Computed values

r²SCAN run on Cu₆WSiSe₈ (space group F-43m) finished: density = 5.97 g/cm³, energy above competing phases = -18 meV/atom, cohesive energy = 3.89 eV/atom
r²SCAN run on Mg6PdPt (space group P4/mmm) finished: formation energy = -0.4 eV per atom
r²SCAN run on Ni₂BH (space group I4/mcm) finished: volume = 7 Å³ per atom
rev-vdW-DF2 run on PdSiSe3 (space group C2/m) finished: calculated least direct gap = 1.04 eV